Calculations on ordered In0.5Al0.5 (space group Pmmn, orthorhombic) with PBEsol yield a mass density of 5.498 g/cc, a mean distance to the closest neighbouring atom of 2.934 angstrom, a unit-cell parameter a of 3.056 angstrom, a unit cell dimension b of 3.867 angstrom, a cell length c of 7.247 angstrom and an average nearest-neighbor distance at the 12-coordinate Al site of 3.062 angstrom.
With r2SCAN, we obtain for Na2SrSbH (space group P4/mmm) a mass density of 3.565 g/cc, a mean distance to the closest neighbouring atom of 2.637 angstrom, a unit-cell parameter a of 4.798 angstrom, a cell length c of 5.186 angstrom and an average nearest-neighbor distance at the 2-coordinate Sr site of 2.593 angstrom.
Calculations on AgSn (space group P21/m, monoclinic) with r2SCAN yield a mass density of 8.565 g/cc, a mean distance to the closest neighbouring atom of 2.916 angstrom, a unit-cell parameter a of 4.761 angstrom, a unit cell dimension b of 3.303 angstrom, a cell length c of 5.944 angstrom and a β angle of the conventional unit cell of 110.0 degrees.
With r2SCAN, we obtain for Cs2AgGaCl6 (space group Fm-3m, cubic) a mass density of 4.028 g/cc, a mean distance to the closest neighbouring atom of 2.678 angstrom, a unit-cell parameter a of 10.27 angstrom and an average nearest-neighbor distance at the 6-coordinate Ag site of 2.737 angstrom.
Calculations on CuAgCdSnS2Te2 (space group C2) with r2SCAN yield a mass density of 5.528 g/cc, a mean distance to the closest neighbouring atom of 2.469 angstrom, a unit-cell parameter a of 8.472 angstrom, a unit cell dimension b of 11.82 angstrom, a cell length c of 5.997 angstrom and a β angle of the conventional unit cell of 133.8 degrees.
Calculations on Ba2OBrI (space group C2/m, monoclinic) with r2SCAN yield a mass density of 4.230 g/cc, a unit-cell parameter a of 16.73 angstrom, a unit cell dimension b of 4.677 angstrom, a cell length c of 10.01 angstrom, a β angle of the conventional unit cell of 94.47 degrees and a first-shell ⟨d⟩ at the Ba site of 2.556 angstrom.
Calculations on Zn3S2Se (space group P31m) with r2SCAN yield a mass density of 4.557 g/cc, a mean distance to the closest neighbouring atom of 2.350 angstrom, a unit-cell parameter a of 6.703 angstrom, a cell length c of 6.354 angstrom and an average nearest-neighbor distance at the 4-coordinate Zn site of 2.375 angstrom.
Calculations on Al3TiRh4 (space group P4/mmm, tetragonal) with r2SCAN yield a mass density of 8.241 g/cc, a mean distance to the closest neighbouring atom of 2.600 angstrom, a unit-cell parameter a of 4.248 angstrom, a cell length c of 6.034 angstrom and an average nearest-neighbor distance at the 8-coordinate Al site of 2.602 angstrom.
With PBEsol, we obtain for Mg3Y2Hf (space group P4/mmm, tetragonal) a mass density of 4.866 g/cc, a mean distance to the closest neighbouring atom of 3.130 angstrom, a unit-cell parameter a of 3.585 angstrom, a cell length c of 11.40 angstrom and an average nearest-neighbor distance at the 8-coordinate Hf site of 3.033 angstrom.
Calculations on MgSn4SeTe4 (space group I4mm, tetragonal) with r2SCAN yield a mass density of 5.952 g/cc, a mean distance to the closest neighbouring atom of 3.004 angstrom, a unit-cell parameter a of 4.423 angstrom, a cell length c of 31.05 angstrom and an average nearest-neighbor distance at the 6-coordinate Mg site of 3.073 angstrom.
With r2SCAN, we obtain for Mg3Cu2Ag3 (space group P-62m) a mass density of 6.534 g/cc, a mean distance to the closest neighbouring atom of 2.681 angstrom, a unit-cell parameter a of 7.036 angstrom, a cell length c of 3.104 angstrom and an average nearest-neighbor distance at the 11-coordinate Cu site of 2.755 angstrom.
With r2SCAN, we obtain for NbNi2Si2 (space group I4/mmm) a mass density of 6.940 g/cc, a mean distance to the closest neighbouring atom of 2.342 angstrom, a unit-cell parameter a of 3.586 angstrom, a cell length c of 9.914 angstrom and an average nearest-neighbor distance at the 16-coordinate Nb site of 2.922 angstrom.